| Compound | Space group | System | Theory | Remark | Result |
|---|---|---|---|---|---|
| monoclinic TaBiBa₂O₆ | - | under biaxial strain of +3% in the (010) plane, other dimensions fixed | HSE | doubtful: two programs disagree under PBEsol | strain energy per atom 25.12 meV per atom |
| C₂₀H₁₆Br₂ | P1̄ | at 4.5 GPa | r2SCANh | - | computed VBM–CBM gap 3.7 eV |
| K3TeO3F3 | R3 | - | r2SCAN+D3(BJ) | doubtful: it includes the strain energy of another functional's geometry | formation energy from the elements -2.2 eV/atom |
| MnCdNa₂Cl₆ | R3 | - | rMS-RPBEl | - | volume per atom 25 Å³ per atom |